DFT results

crystal & space group & functional & result \\
\hline
YAgIn & P-62m & DFT-r2SCAN & imaginary part of the interband dielectric function at 3 eV 17; imaginary part of the interband dielectric function at 5 eV 4.8 \\
La3AlSe2 & Immm & r2SCAN+rVV10 & imaginary part of the interband dielectric function at 0.5 eV 31; imaginary part of the interband dielectric function at 0.75 eV 30; imaginary part of the interband dielectric function at 1 eV 24; imaginary part of the interband dielectric function at 1.25 eV 19; imaginary part of the interband dielectric function at 1.5 eV 14; imaginary part of the interband dielectric function at 2 eV 9.0 \\
La2AuSi & P21/m & DFT-r2SCAN & imaginary part of the interband dielectric function at 0.5 eV 34; imaginary part of the interband dielectric function at 0.75 eV 22; imaginary part of the interband dielectric function at 1 eV 26; imaginary part of the interband dielectric function at 1.25 eV 21; imaginary part of the interband dielectric function at 1.5 eV 20; imaginary part of the interband dielectric function at 2 eV 18 \\
Ni5ZnGa4 & P4/mmm & DFT-r2SCAN & imaginary part of the interband dielectric function at 0.5 eV 32; imaginary part of the interband dielectric function at 0.75 eV 9.1; imaginary part of the interband dielectric function at 1 eV 5.1; imaginary part of the interband dielectric function at 1.25 eV 6.0; imaginary part of the interband dielectric function at 1.5 eV 7.2; imaginary part of the interband dielectric function at 2 eV 8.6 \\
PdPt2Sn4 & R-3m & DFT-r2SCAN & imaginary part of the interband dielectric function at 3 eV 16; imaginary part of the interband dielectric function at 5 eV 7.7 \\
Hf3Zn11 & Immm & DFT-r2SCAN & imaginary part of the interband dielectric function at 3 eV 13; imaginary part of the interband dielectric function at 5 eV 12 \\
In7Sb & Fm-3m & DFT-r2SCAN & imaginary part of the interband dielectric function at 0.5 eV 255; imaginary part of the interband dielectric function at 0.75 eV 125; imaginary part of the interband dielectric function at 1 eV 77; imaginary part of the interband dielectric function at 1.25 eV 50; imaginary part of the interband dielectric function at 1.5 eV 37; imaginary part of the interband dielectric function at 2 eV 22 \\
V6C2N & P-3m1 & DFT-r2SCAN & imaginary part of the interband dielectric function at 3 eV 18; imaginary part of the interband dielectric function at 5 eV 8.7 \\
YSc2Al2 & P4/mbm & DFT-r2SCAN & imaginary part of the interband dielectric function at 3 eV 9.0; imaginary part of the interband dielectric function at 5 eV 7.4 \\
Heusler Ni2MnSb & Fm-3m & DFT-r2SCAN & imaginary part of the interband dielectric function at 3 eV 14; imaginary part of the interband dielectric function at 5 eV 7.8 \\
CuAl & Pm-3m & DFT-r2SCAN & imaginary part of the interband dielectric function at 3 eV 10; imaginary part of the interband dielectric function at 5 eV 5.0 \\
BaSr3Cu4 & P3m1 & r2SCAN+rVV10 & imaginary part of the interband dielectric function at 3 eV 4.8; imaginary part of the interband dielectric function at 5 eV 2.2 \\
HfZr2AgN & P4/mmm & DFT-r2SCAN & imaginary part of the interband dielectric function at 3 eV 17; imaginary part of the interband dielectric function at 5 eV 5.5 \\
Ca2Au7Al3 & P2/m & DFT-r2SCAN & imaginary part of the interband dielectric function at 0.5 eV 107; imaginary part of the interband dielectric function at 0.75 eV 62; imaginary part of the interband dielectric function at 1 eV 33; imaginary part of the interband dielectric function at 1.25 eV 22; imaginary part of the interband dielectric function at 1.5 eV 15; imaginary part of the interband dielectric function at 2 eV 8.1 \\
Ni2PtBi6 & P-31m & r2SCAN+rVV10 & imaginary part of the interband dielectric function at 0.5 eV 101; imaginary part of the interband dielectric function at 0.75 eV 60; imaginary part of the interband dielectric function at 1 eV 51; imaginary part of the interband dielectric function at 1.25 eV 50; imaginary part of the interband dielectric function at 1.5 eV 48; imaginary part of the interband dielectric function at 2 eV 34 \\
LaZn11 & I41/amd & DFT-r2SCAN & imaginary part of the interband dielectric function at 0.5 eV 71; imaginary part of the interband dielectric function at 0.75 eV 58; imaginary part of the interband dielectric function at 1 eV 41; imaginary part of the interband dielectric function at 1.25 eV 42; imaginary part of the interband dielectric function at 1.5 eV 53; imaginary part of the interband dielectric function at 2 eV 46 \\